Calculated properties

MgCu5 (P6/mmm, No. 191), neutral copper monovacancy (8-fold site), calculated in a cell of 36 atoms
functional: TM
density of states N(E) averaged over approximately EF ± 0.4 eV: 0.351 states/eV per atom